Computed values

| formula | case | method | remark | isotropic hyperfine coupling constant of ¹⁷⁷Hf [MHz] | axial hyperfine constant b of hafnium-177 with A∥ = a + 2b [MHz] |
|---|---|---|---|---|---|
| monoclinic HfO2 | Au substituting for Hf, charge 0, spin 1/2, about C1 symmetry, nucleus: Hf with 7 O at 2.07 to 2.16 Å, 2.07 Å from the atom with the most spin | DD-PBE0 on HSE06 geometries | this charge is never the stable one; the isotropic part lacks core polarization | -23.2 | 0.65 |